First-principles data

[DFT-LDA] Ti5ZnGa2 in I4/mmm (remark: doubtful: it includes the strain energy of another functional's geometry): heat of formation = -0.32 eV per atom
[PET-MAD-S 1.6 (machine-learned potential)] Ga6NP4As in P3m1, No. 156: heat of formation = -0.38 eV per atom